First-principles data

Calculations on a freestanding sheet of HfSnSe4 (uniaxially strained by +2% along a shortest lattice vector) with DFT-PBE yield a density of states within about 0.2 eV of the Fermi energy of 0.202 states/eV per atom and a σ2D (uniaxial, tensile positive) of 0.808 N/m.